ZnV2O6 (space group Pbcn) / r²SCAN / OH* binding free energy ΔG_OH 2.19 eV / ΔG(OH* → O*) 2.42 eV / absolute deviation of the OH* → O* reaction free energy from 1.6 eV 0.82 eV
Zn₂Pt₃Sr (space group P6/mmm) / r²SCAN / bulk modulus 135 GPa
V₂La₅O₁₂ (space group C2) / r2SCAN+U / computed bandgap 1.47 eV
RhBaAs₂ (space group Cmcm) / r2SCAN+rVV10 / atomic volume 22.5 Å³ per atom
Ti₃CBi (space group Pm3̄m) / r2SCAN+rVV10 (remark: the magnetic order is undecided) / total magnetic moment per atom 0.48 Bohr magnetons per atom
Ba2CoTeO6 (space group C2/m), neutral O vacancy / r2SCAN+U / total magnetic moment difference (cell with one vacancy minus perfect cell) 0.00 μ_B
PdGe7Te16 (space group I-4) / HSE06 / computed bandgap 0.00 eV
Ba₃Ge₄Ta₆O₂₆ (space group P6̄2m) / r²SCAN / crystallographic density Dx 6.46 g cm⁻³ / energy relative to the most stable decomposition products 15 meV per atom / cohesive energy 6.49 eV/atom
Pb₂FeHf₆ (space group P6̄2m) / r²SCAN / formation energy per atom -0.15 eV/atom
SnZrO₃(010) surface (space group Pbam) / HSE06, as a correction to r2SCAN / depth of the HSE06 conduction band minimum below the vacuum level 1.94 eV / HSE06 depth of the valence band maximum below the vacuum level 5.15 eV
TiCrPdO₆ (space group P4₂nm) / r2SCAN+U / total magnetic moment per atom 0.22 Bohr magnetons per atom
α″-Fe₈N / r²SCAN / total magnetic moment per atom 2.34 Bohr magnetons per atom; vs measured: saturation moment per atom = 2.09 μB (α'')
ThTi2O6 (space group C2/m), (110) surface / r2SCAN+rVV10 / surface energy γ 1.03 J/m²
Al₄ZnAs₄Se (space group R3m) / r2SCAN+rVV10, averaged at 300 K / mean hole effective mass mh* 0.86 m_0
BeZn₃Te₄ (space group P4̄3m) / r2SCAN+rVV10 / crystallographic density Dx 5.58 g cm⁻³ / energy relative to the most stable decomposition products 12 meV per atom / cohesive energy 2.87 eV/atom
tungsten digermanide (WGe₂) (space group Pnma), (102) facet / r²SCAN / r2SCAN-calculated adsorption energy E_ads for H₂O -0.44 eV / r2SCAN-calculated adsorption energy E_ads for NH₃ -0.89 eV / r2SCAN adsorption energy difference (H₂O minus NH₃) 0.453 eV